Calculated properties

rev-vdW-DF2 gives CHC(CH)N(ads) on Mo(111) a shortest C–Mo bond length between adsorbate and surface of 2.24 Å, a shortest N–Mo bond length between adsorbate and surface of 2.08 Å, an adsorbate C–H bond length of 1.10 Å, a largest C-C bond length inside the adsorbate of 1.46 Å and an adsorbate C–N bond length of 1.42 Å.